Simulation summary

- (100)-oriented AgCuIn₂Te₄ surface (I4̄2m, #121), film 15.8 angstroms in thickness: LDA (remark: doubtful: the gap is so narrow that the bands may be crossed or inverted) theoretical smallest direct gap 0.087 eV
- SrMnF6 (R-3m): PET-OMat-S (machine-learned potential) (remark: without LO-TO splitting) highest zone-center phonon 578 cm⁻¹